Simulation summary

compound, symmetry, functional, remark, formation energy [eV/atom]
tetragonal PtRh2W3, #123, r2SCAN+SOC, -, -0.16
K2SnHfTe2Se2, P2/m, r2SCAN meta-GGA, -, -1.09
hexagonal AlTaCd2B8, #191, r2SCAN+SOC, -, 0.02
SnGeS4, Cmmm, HSE06 hybrid DFT, -, -0.10
monoclinic Fe3Co2, #12, RPA@PBEsol, doubtful: it includes the strain energy of another functional's geometry, -0.05
tetragonal Ag4LiF5, #87, GGA-PBEsol, -, -1.29
tetragonal Ga3PtSr, #107, r2SCAN+SOC, -, -0.73
Sr3CdS4, Pm-3m, mBEEF, -, -1.91